DFT results

compound, space group, case, method, remark, result
La6In2N, -, "thin film exposing the (111) face, about 12 Å thick (on the ordered crystal's own axes), with Ga for the outermost In", PBEsol, -, theoretical VBM–CBM gap 0.00 eV
Rb2Zn3S4, Ibam, "neutral Zn vacancy (site 1 of 2), 36-atom cell", HSE06, -, theoretical largest E_g near the Fermi energy 2.929 eV; theoretical HOMO-LUMO energy gap ΔE_HL 0.523 eV; total spin magnetic moment of the cell 2 μB; largest atomic spin magnetic moment 0.320 μB
SiTe, "R-3m, No. 166", "two-dimensional structure, 2 layers", rVV10, -, mean density of states in a window of roughly ±0.2 eV centred on E_F 0.142 states/eV per atom
MgLaRhGe2, I-4m2, "(100) surface, 12.5 Å film", PBEsol, -, mean density of states in a window of roughly ±0.2 eV centred on E_F 0.603 states/eV per atom
SnVPtS6, "Cm, No. 8", -, PBEsol+DMFT, -, long-time d-shell moment in the paramagnet (maximum over sites) 1.001 μB; maximum short-time (τ = 0) d-shell moment 1.908 μB; effective mass enhancement 2.274
Ti5Nb3C4, "Cm, No. 8", "neutral carbon vacancy (site 3 of 3), 24-atom cell, from the pure elements", LDA, doubtful: it includes the strain energy of another functional's geometry, defect formation energy 2.95 eV
CsK3Mg2Pb2, "Pm, No. 6", -, PBEsol, -, mean density of states in a window of roughly ±0.4 eV centred on E_F 0.492 states/eV per atom; G_VRH 6.55 GPa; Young's modulus (Voigt–Reuss–Hill average) 16.68 GPa; Poisson's ratio (Hill) 0.274
Mg3BN3, "P63/mmc, No. 194", "substitutional palladium on the boron site, 1 in 8", PBEsol, -, total spin magnetic moment of the cell 1 μB; largest atomic spin magnetic moment 0.410 μB
AlHfNbO6(100) slab, "P42nm, No. 102", 4.7 Å film, rMS-RPBEl, doubtful: it includes the strain energy of another functional's geometry, E_surf 0.80 J/m^2
CaZrP2(11-20) slab, "R3m, No. 160", 7.6 Å film, r2SCAN+SOC, -, conduction band minimum below the vacuum level 3.57 eV
Ba2CuO3, "Immm, No. 71", "substitutional hydrogen on the oxygen site (next to 2 Cu), 1 in 15", vdW-DF, doubtful: it includes the strain energy of another functional's geometry, substitutional energy 2.68 eV
LiGaSi2O6 clinopyroxene(001) slab, "C2/c, No. 15", 7.4 Å film, HSE06, -, valence band maximum below the vacuum level 7.32 eV